DFT results

Crystal & Space group & Functional & Shear modulus [GPa] & Young's modulus [GPa] \\
\hline
Ni-Zn-Al compound Ni$_{4}$ZnAl$_{3}$ & Pmmm & r²SCAN & 71 & 188 \\
NdGa$_{3}$B$_{4}$O$_{12}$ & R3 & r2SCAN+rVV10 & 68.5 & 182 \\
gamma-CuI & F-43m & r²SCAN & 16 & 42 \\
beta-Mg$_{3}$As$_{2}$ & - & r²SCAN & 26 & 69 \\
Li4AgF5 & R-3m & r²SCAN & 23 & 62 \\
Y$_{4}$Al$_{4}$O$_{11}$ (yttrium aluminum oxide) & P1 & r²SCAN & 114 & 283 \\
BaNa$_{2}$Si$_{2}$O$_{6}$ & P2$_{1}$ & r²SCAN & 30 & 79 \\
Mg-Ga compound Mg$_{2}$Ga & P-62c & r²SCAN & 25 & 65 \\